{"compound": "Mg3As2", "space_group": "Pn-3m", "method": "DFT (PBEsol)", "orientationally averaged effective hole mass (harmonic average) [mₑ]": 0.491}